Simulation summary

Y2FeRuO7 (Imma, orthorhombic) | r²SCAN+U | volume per atom 11.8 Å³/atom
Sr2Pd4GeSi3 (P-4m2, tetragonal) | r²SCAN | volume per atom 18.8 Å³/atom